First-principles data

With rev-vdW-DF2, we obtain for Al(Me-amd)(C2H5)2 adsorbed on Al/Ir-terminated IrAl(110) (Me-amd: N,N'-dimethylacetamidinate) a d(Al_ads–Ir_surf), shortest of 2.45 angstrom, a shortest bond from adsorbate Al to surface Al of 2.75 angstrom, a d(C_ads–Ir_surf), shortest of 2.24 angstrom, a d(N_ads–Al_surf), shortest of 2.00 angstrom, a longest aluminum-carbon bond length in the adsorbate of 2.47 angstrom and a d_max(C-C) within the adsorbate of 1.53 angstrom.